Calculated properties

| Crystal | Symmetry | System | Functional | Remark | Result | lab value |
|---|---|---|---|---|---|---|
| Sr₂IrH₄ | I4/mmm, no. 139 | - | DFT (r2SCAN) | - | heat of formation -0.7 eV atom⁻¹ | - |
| RbNa₂ | Imma, no. 74 | - | DFT-PBEsol | - | calculated band-gap energy 0.0 eV | - |
| Ga₂S₃ | C222₁, no. 20 | spin polarization neglected | r2SCAN+rVV10 | - | heat of formation -0.8 eV atom⁻¹ | Ga2S3 (Cc): formation enthalpy -122.8 kcal/mol (298 K) |
| RhSCl | F-43m, no. 216 | - | G0W0@r2SCAN | - | minimum direct G0W0 band gap (r2SCAN starting point) 2.05 eV; offset of the smallest direct gap above the band gap in G0W0 starting from r2SCAN 0.00 eV | - |
| MgAl₂S₄ | Pnma, no. 62 | - | r2SCAN, of the electrons alone | - | refractive index (RI) 2.229; Δn 0.107 | - |
| Sr₂IrSiC₆ | P-6m2, no. 187 | - | r2SCAN, from the optical spectrum | - | Drude plasma energy ħω_p 4.62 eV | - |
| L12 La₃In | - | - | DFT (r2SCAN) | the magnetic order is undecided | largest atom-resolved magnetic moment 0.21 Bohr magnetons; spontaneous magnetization 0.08 T; absolute spin polarisation at the Fermi level 16 %; FM stabilisation energy against the most favourable competing order 2 meV per magnetic atom | - |
| CuGaBr₄ | P-42c, no. 112 | - | r2SCAN+rVV10 | - | calculated density 4.49 g/cc; ΔE vs. competing phases -27 meV/atom; E_coh per atom 2.94 eV atom⁻¹ | - |
| SrSiF6 | R-3m | - | hybrid DFT (HSE06) | - | calculated smallest direct band-gap energy E_g,dir 10.20 eV | - |
| Fe₃GaTe₂ | P6₃/mmc, no. 194 | - | r2SCAN+rVV10 | - | calculated band-gap energy 0.0 eV | - |
| Hg₂O | P2₁/c, no. 14 | - | DFT (r2SCAN) | - | magnetization M 0.0 μB/atom | - |
| LiPmCu₂As₂ | P-3m1, no. 164 | - | DFT (r2SCAN) | 4f levels left out | two-signed Seebeck coefficient at 300 K 0 uV/K; Fermi surface complexity factor at 300 K for an electron concentration of 10²⁰ cm⁻³ 3.4; N_v*K* for holes (p = 10²⁰ cm⁻³, T = 300 K) 2.6; intrinsic Seebeck coefficient S at 300 K (consensus of both scattering models) -5 uV/K | - |
| SrPt₂Si₂ | P4/nmm, no. 129 | - | r2SCAN+rVV10 | - | magnetization M 0.0 μB/atom | - |
| K₂P₃ | Fmmm, no. 69 | - | DFT (r2SCAN) | - | calculated band-gap energy 0.9 eV | - |
| InBr | Cmcm, no. 63 | - | DFT (r2SCAN) | - | largest principal effective mass of holes 1.04 m₀; VB1–VB2 splitting at the VBM 1.35 eV; minimum CB to CB+1 separation ΔE_min around the CBM 1.13 eV; minimum splitting between the top two valence bands near the VBM 1.16 eV; abs(E_c↑ − E_c↓) 0.00 eV; magnitude of the exchange splitting of the valence band edge 0.00 eV | - |
| LiBa2AgH6 | P4/mmm | - | hybrid DFT (HSE06) | - | heat of formation -0.4 eV atom⁻¹ | - |
| Ba2PtIrN2 | P4/mmm | - | DFT-PBEsol | - | magnetization M 0.0 μB/atom | - |
| Lu2Al | Pnma | element: Al | r2SCAN+rVV10 | - | main component V_zz of the aluminum EFG tensor -0.99 10²¹ V/m²; η_Q(Al) 0.53; ²⁷Al QCC 3.51 MHz; highest zero-field quadrupole transition frequency of aluminum-27 1.00 MHz | - |
| TaOBr₃ | Immm, no. 71 | - | DD-r2SCANH with spin-orbit coupling | - | DD-r2SCANH minimum direct gap minus fundamental gap 0.00 eV | - |
| Pd₂BiSb | P-6m2, no. 187 | - | isotropic Eliashberg theory in PBEsol | - | superconducting transition temperature from isotropic Eliashberg theory 0.7 K | - |
| W3MoSe4S4 | P-6m2 | - | r2SCAN+D4 | - | DOS effective mass of electrons m_de 1.52 m₀; minimum CB to CB+1 separation ΔE_min around the CBM 0.00 eV; minimum directional electron effective mass 0.29 m₀; splitting between the lowest and next conduction bands at the conduction band minimum 0.00 eV; valence-band DOS effective mass 0.86 m₀; minimum splitting between the top two valence bands near the VBM 0.06 eV | - |
| MgCuGe₃As₅ | P1, no. 1 | - | DFT (r2SCAN) | - | heat of formation -0.2 eV atom⁻¹ | - |
| Sc₂HfAs₂Te | P6₃/mmc, no. 194 | - | DFT (r2SCAN) | - | width of the hyperbolic energy window 0.00 eV; metric chroma (C*) 8; lightness index L* 63; a* (redness/greenness) 8; b* (yellowness/blueness) 0.00; smallest eigenvalue of the plasma frequency tensor 1.36 eV | - |
| LiBaAuBiP | P4/nmm | - | phonons alone in PBEsol, at 300 K | - | 300 K mean free path of conduction electrons 10.6 nm | - |